| compound | space group | theory | remark | ΔH_mix relative to RbF (Fm-3m) and RbBr (Fm-3m) [meV per atom] |
|---|---|---|---|---|
| Rb2BrF | No. 123 | PBE | doubtful: the cell and its end members may not have kept one structure | 138.1 |